Computed values

1. amorphous Ga-Zn oxide (Ga:Zn = 2:1), O atom (bonded to 2 Ga and 1 Zn; 2.73 Å from the defect) at interstitial H (charge +1; as a hydroxyl; nearest metals Ga at 2.3 Å, Zn at 2.5 Å, Zn at 2.5 Å, Ga at 2.9 Å and Ga at 3.1 Å): LAK on r2SCAN geometries (remark: such values missed their lab check; a learned potential made the glass) C_Q (e²qQ/h) of ¹⁷O 4.73 MHz
2. a-InGaZnO (In:Ga:Zn = 5:1:6), O atom (bonded to 4 Zn; 3.91 Å from the defect) at interstitial H (charge -1; as H on metal; nearest metals Zn at 1.7 Å, In at 1.9 Å, Zn at 2.2 Å, Zn at 3.3 Å and In at 3.5 Å): LAK on r2SCAN geometries (remark: such values missed their lab check; a learned potential made the glass; usually not the lowest form at this charge) C_Q (e²qQ/h) of ¹⁷O 2.30 MHz
3. amorphous In-Ga-Zn oxide (In:Ga:Zn = 10:1:1), O atom (bonded to 4 In at 2.17 to 2.28 Å), defect-free, quenched sample 6: LAK on r2SCAN geometries (remark: such values missed their lab check; a learned potential made the glass) C_Q (e²qQ/h) of ¹⁷O -1.90 MHz
4. amorphous indium gallium oxide with an atomic In:Ga ratio of 1:1, O atom (bonded to 2 Ga; to 1 In and 2 Ga without the defect; 1.87 Å from the defect) at an O vacancy with one H 4.3 Å away (charge -1; as H on metal; the missing O was bonded to 1 In and 2 Ga; the metals nearest to the vacant site are Ga at 1.6 Å, Ga at 1.7 Å, In at 1.8 Å, Ga at 2.7 Å and Ga at 4.2 Å): r2SCAN (remark: such values missed their lab check; a learned potential made the glass; metals trap two of the electrons, and in HSE06 such forms are almost never as stable as charge +1) C_Q (e²qQ/h) of ¹⁷O -4.85 MHz, EFG asymmetry parameter η 0.70
5. a-InGaZnO (In:Ga:Zn = 1:1:4), O atom (bonded to 1 In, 1 Ga and 2 Zn; 3.25 Å from the defect) at an O vacancy (charge +2; the missing O was bonded to 1 In, 1 Ga and 2 Zn; nearest metals Zn at 2.1 Å, Zn at 2.3 Å, Ga at 2.3 Å, In at 2.6 Å and Ga at 2.9 Å): HSE06 on r2SCAN geometries (remark: such values missed their lab check; a learned potential made the glass) C_Q (e²qQ/h) of ¹⁷O 0.58 MHz
6. a-InGaZnO (In:Ga:Zn = 1:4:1), O atom (bonded to 2 Ga and 1 Zn; 3.50 Å from the defect) at interstitial H (charge +1; as a hydroxyl; nearest metals Ga at 2.3 Å, Zn at 2.3 Å, Ga at 2.4 Å, Ga at 2.5 Å and In at 2.8 Å): HSE06 on r2SCAN geometries (remark: such values missed their lab check; a learned potential made the glass) C_Q (e²qQ/h) of ¹⁷O 5.21 MHz
7. a-InGaZnO (In:Ga:Zn = 2:3:1), O atom (bonded to 2 Ga and 2 Zn at 1.89 to 2.05 Å), quenched sample no. 6, free of defects: LAK on r2SCAN geometries (remark: such values missed their lab check; a learned potential made the glass) C_Q (e²qQ/h) of ¹⁷O -1.52 MHz
8. amorphous InGaZnO4 quenched at 270 K/ps, O atom (neighbours Zn at 1.94 Å (which has 4 O), Zn at 2.05 Å (4 O), In at 2.07 Å (5 O), Zn at 2.13 Å (4 O); 1.94 Å from the defect) at an O vacancy (charge +2; the missing O was bonded to 1 In, 1 Ga and 1 Zn; nearest metals Zn at 1.9 Å, In at 2.2 Å, Zn at 2.5 Å, Ga at 3.1 Å and Zn at 3.4 Å): r2SCAN (remark: such values missed their lab check; a learned potential made the glass; includes a lasting rearrangement of the glass; the sign means little, as η is near 1) C_Q (e²qQ/h) of ¹⁷O 3.12 MHz, EFG asymmetry parameter η 0.93
9. a-InGaZnO (In:Ga:Zn = 1:2:1), O atom (bonded to 1 In and 2 Zn at 1.87 to 1.99 Å), quenched sample no. 8, free of defects: LAK on r2SCAN geometries (remark: such values missed their lab check; a learned potential made the glass) C_Q (e²qQ/h) of ¹⁷O 5.28 MHz
10. amorphous indium gallium oxide with an atomic In:Ga ratio of 1:5, O atom (bonded to 3 Ga; 2.95 Å from the defect) at interstitial H (charge +1; as a hydroxyl; nearest metals Ga at 2.4 Å, Ga at 2.5 Å, Ga at 2.6 Å, In at 2.8 Å and Ga at 2.8 Å): r2SCAN (remark: such values missed their lab check; a learned potential made the glass) C_Q (e²qQ/h) of ¹⁷O 5.46 MHz, EFG asymmetry parameter η 0.17
11. amorphous indium gallium oxide with an atomic In:Ga ratio of 1:2, O atom (bonded to 2 Ga; to 1 In and 2 Ga without the defect; 3.68 Å from the defect) at an O vacancy holding two H (charge +2; as one H on metal and a hydroxyl; the missing O was bonded to 2 In and 1 Ga; nearest metals Ga at 1.9 Å, In at 2.7 Å, Ga at 3.0 Å, Ga at 3.2 Å and In at 3.4 Å): HSE06 on r2SCAN geometries (remark: such values missed their lab check; a learned potential made the glass) C_Q (e²qQ/h) of ¹⁷O 4.06 MHz
12. amorphous indium zinc oxide with an atomic In:Zn ratio of 1:1, O atom (bonded to 2 In and 2 Zn; 3.25 Å from the defect) at interstitial H (charge -1; as a hydroxyl; nearest metals In at 2.5 Å, In at 2.5 Å, In at 2.7 Å, Zn at 2.8 Å and In at 2.9 Å): HSE06 on r2SCAN geometries (remark: such values missed their lab check; a learned potential made the glass; it may ionize in a larger cell; metals trap two of the electrons, and in HSE06 such forms are almost never as stable as charge +1) C_Q (e²qQ/h) of ¹⁷O 2.65 MHz
13. amorphous gallium zinc oxide with an atomic Ga:Zn ratio of 1:5, O atom (bonded to 4 Zn at 1.87 to 2.07 Å), quenched sample no. 4, free of defects: LAK on r2SCAN geometries (remark: such values missed their lab check; a learned potential made the glass) C_Q (e²qQ/h) of ¹⁷O -2.17 MHz
14. amorphous In-Ga oxide (In:Ga = 2:1), O atom (bonded to 2 In and 1 Ga; 1.84 Å from the defect) at interstitial H (charge +1; as a hydroxyl; nearest metals Ga at 2.4 Å, In at 2.6 Å, Ga at 2.7 Å, In at 2.7 Å and Ga at 2.8 Å): r2SCAN (remark: such values missed their lab check; a learned potential made the glass) C_Q (e²qQ/h) of ¹⁷O 4.31 MHz, EFG asymmetry parameter η 0.42
15. a-InGaZnO (In:Ga:Zn = 2:1:3), O atom (bonded to 1 In and 2 Zn; to 1 In and 3 Zn without the defect; 3.09 Å from the defect) at an O vacancy holding two H (charge 0; as two H on metals; the missing O was bonded to 2 In and 2 Zn; nearest metals In at 2.2 Å, In at 2.2 Å, Zn at 2.4 Å, Zn at 3.1 Å and Zn at 3.1 Å): HSE06 on r2SCAN geometries (remark: such values missed their lab check; a learned potential made the glass) C_Q (e²qQ/h) of ¹⁷O 5.27 MHz
16. a-InGaZnO (In:Ga:Zn = 1:1:2), O atom (bonded to 1 In, 1 Ga and 1 Zn; 3.65 Å from the defect) at an O vacancy (charge +2; the missing O was bonded to 2 In and 1 Ga; nearest metals In at 2.3 Å, In at 2.3 Å, Ga at 3.2 Å, Ga at 3.3 Å and Ga at 3.3 Å): r2SCAN (remark: such values missed their lab check; a learned potential made the glass; includes a lasting rearrangement of the glass) C_Q (e²qQ/h) of ¹⁷O 3.85 MHz, EFG asymmetry parameter η 0.37